DFT results

VNiO$_4$ [C2/m], (001) surface, film 12.0 angstroms in thickness
functional: DFT-r2SCAN
mean distance to the nearest neighbour: 1.760 Å
distance between the film's outermost nuclei: 10.66 Å
shortest distance between two atoms: 1.622 Å

Ag$_8$Au$_3$, (100)-cut slab, thickness ≈ 9 Å, indexed as {510} in the underlying cubic cell, Zn substituted for the outermost Ag
functional: DFT-PBEsol
mean distance to the nearest neighbour: 2.745 Å
height between the outermost atoms: 7.536 Å
distance from a replaced site to the nearest atom of the rest of the film: 2.577 Å

Sn$_2$Ag$_2$Ba$_3$, (001)-cut slab, around 8 Å in thickness, indices relative to the ordered structure's axes, outermost Sn exchanged for Pb
functional: DFT-PBEsol
mean distance to the nearest neighbour: 3.052 Å
height between the outermost atoms: 5.795 Å
distance from a replaced site to the nearest atom of the rest of the film: 2.778 Å

In$_3$Pd$_2$Ca$_3$Ge [P-62m], (10-10) surface, film 13.1 angstroms in thickness
functional: DFT-r2SCAN
mean distance to the nearest neighbour: 2.861 Å
distance between the film's outermost nuclei: 11.68 Å
shortest distance between two atoms: 2.713 Å

AlHf$_2$N MAX phase [P6$_3$/mmc], (10-10) surface, film 13.7 angstroms in thickness
functional: DFT-r2SCAN
mean distance to the nearest neighbour: 2.375 Å
distance between the film's outermost nuclei: 12.34 Å
shortest distance between two atoms: 2.179 Å

Zn$_4$ScLa$_3$ [P4/mmm], (110) surface, film 4.9 angstroms in thickness
functional: DFT-r2SCAN
mean distance to the nearest neighbour: 2.923 Å
distance between the film's outermost nuclei: 3.191 Å
shortest distance between two atoms: 2.681 Å

BaCuSi [P-6m2], (11-20) surface, 8.2 Å film
functional: DFT-r2SCAN
mean distance to the nearest neighbour: 2.629 Å
distance between the film's outermost nuclei: 6.598 Å
shortest distance between two atoms: 2.272 Å

Rh$_4$Cr$_3$ [C2/m], (100) surface, film 8.2 angstroms in thickness
functional: DFT-r2SCAN
remark: doubtful
mean distance to the nearest neighbour: 2.534 Å
distance between the film's outermost nuclei: 7.927 Å
shortest distance between two atoms: 2.494 Å

ZnScMg$_2$ [I4/mmm], (100) surface, film 11.3 angstroms in thickness
functional: DFT-r2SCAN
mean distance to the nearest neighbour: 2.874 Å
distance between the film's outermost nuclei: 9.231 Å
shortest distance between two atoms: 2.767 Å

InZr$_2$N [R-3m], (11-20) surface, film 8.1 angstroms in thickness
functional: DFT-r2SCAN
mean distance to the nearest neighbour: 2.403 Å
distance between the film's outermost nuclei: 6.724 Å
shortest distance between two atoms: 2.111 Å

SnAuSc, (10-10)-cut slab, around 8 Å in thickness, indices relative to the ordered structure's axes, outermost Au exchanged for Cu
functional: DFT-PBEsol
mean distance to the nearest neighbour: 2.664 Å
height between the outermost atoms: 6.639 Å
distance from a replaced site to the nearest atom of the rest of the film: 2.525 Å

Ni5Ge [Cmmm], (100) surface, 7.1 Å film
functional: DFT-r2SCAN
mean distance to the nearest neighbour: 2.404 Å
distance between the film's outermost nuclei: 5.379 Å
shortest distance between two atoms: 2.371 Å

NiCoTaSi$_3$ [R3m], (11-20) surface, film 5.8 angstroms in thickness
functional: DFT-r2SCAN
mean distance to the nearest neighbour: 2.285 Å
distance between the film's outermost nuclei: 4.022 Å
shortest distance between two atoms: 2.242 Å

Al$_3$InPAs$_3$ [P3m1], (11-20) surface, film 8.1 angstroms in thickness
functional: DFT-HSE06
mean distance to the nearest neighbour: 2.422 Å
distance between the film's outermost nuclei: 7.036 Å
shortest distance between two atoms: 2.314 Å

Pd$_3$Fr$_2$Te$_4$ [Fmmm], (110) surface, film 11.9 angstroms in thickness
functional: DFT-r2SCAN
mean distance to the nearest neighbour: 2.897 Å
distance between the film's outermost nuclei: 11.00 Å
shortest distance between two atoms: 2.519 Å

BaSrMgAs2 [Cmc21], (100) surface, 4.5 Å film
functional: DFT-HSE06
mean distance to the nearest neighbour: 2.760 Å
distance between the film's outermost nuclei: 6.445 Å
shortest distance between two atoms: 2.581 Å